Simulation summary

gaseous CuBr, name: copper monobromide | ωB97X-D3(BJ) | Cu–Br interatomic distance 2.210 Å